First-principles data

With r2SCAN meta-GGA, we obtain for tetragonal Pd<sub>2</sub>AgAs (No. 123) a width of hyperbolic range of 0.00 eV and a mean interband ε2 from 800 to 2500 nm of 32.
With r2SCAN meta-GGA, we obtain for monoclinic NiPdZn<sub>4</sub> (No. 12) a width of hyperbolic range of 0.00 eV and a mean interband ε2 from 800 to 2500 nm of 21.
Calculations on tetragonal Sr<sub>2</sub>RhPdN (No. 123) with r2SCAN meta-GGA yield a width of hyperbolic range of 0.00 eV and a mean interband ε2 from 800 to 2500 nm of 20.
Calculations on tetragonal Sc<sub>5</sub>Mg<sub>2</sub>RuRh<sub>2</sub> (No. 127) with r2SCAN meta-GGA yield a width of hyperbolic range of 0.00 eV and a mean interband ε2 from 800 to 2500 nm of 51.
With r2SCAN meta-GGA, we obtain for trigonal Hf<sub>4</sub>As<sub>3</sub>P (No. 164) a width of hyperbolic range of 0.00 eV and a mean interband ε2 from 800 to 2500 nm of 35.
Calculations on orthorhombic La<sub>3</sub>Au<sub>2</sub>In<sub>9</sub> (No. 71) with r2SCAN meta-GGA yield a width of hyperbolic range of 0.00 eV and a mean interband ε2 from 800 to 2500 nm of 41.
Calculations on monoclinic YMg<sub>9</sub>Au<sub>3</sub> (No. 12) with r2SCAN meta-GGA yield a width of hyperbolic range of 0.00 eV and a mean interband ε2 from 800 to 2500 nm of 46.
Calculations on monoclinic Ca<sub>2</sub>Ir<sub>2</sub>ZnIn<sub>3</sub> (No. 8) with r2SCAN meta-GGA yield a width of hyperbolic range of 0.00 eV and a mean interband ε2 from 800 to 2500 nm of 31.
Calculations on orthorhombic LaAu<sub>5</sub>Ga<sub>2</sub> (No. 71) with r2SCAN meta-GGA yield a width of hyperbolic range of 0.00 eV and a mean interband ε2 from 800 to 2500 nm of 46.
With r2SCAN meta-GGA, we obtain for tetragonal Mg<sub>3</sub>AgIn<sub>12</sub> (No. 123) a width of hyperbolic range of 0.00 eV and a mean interband ε2 from 800 to 2500 nm of 80.
Calculations on orthorhombic LaNiCu<sub>2</sub>Ga (No. 44) with r2SCAN meta-GGA yield a width of hyperbolic range of 0.00 eV and a mean interband ε2 from 800 to 2500 nm of 47.
Calculations on V4W5Mo2 (C2/m) with r2SCAN meta-GGA yield a width of hyperbolic range of 0.00 eV and a mean interband ε2 from 800 to 2500 nm of 43.
With r2SCAN meta-GGA, we obtain for tetragonal MgFeCoP<sub>2</sub> (No. 119) a width of hyperbolic range of 0.00 eV and a mean interband ε2 from 800 to 2500 nm of 24.
Calculations on monoclinic La<sub>2</sub>CuAl (No. 11) with r2SCAN meta-GGA yield a width of hyperbolic range of 0.00 eV and a mean interband ε2 from 800 to 2500 nm of 36.
With r2SCAN meta-GGA, we obtain for monoclinic Nb<sub>2</sub>W<sub>2</sub>Mo<sub>3</sub> (No. 12) a width of hyperbolic range of 0.00 eV and a mean interband ε2 from 800 to 2500 nm of 36.
With r2SCAN meta-GGA, we obtain for tetragonal Y<sub>4</sub>AgZn<sub>3</sub> (No. 123) a width of hyperbolic range of 0.00 eV and a mean interband ε2 from 800 to 2500 nm of 25.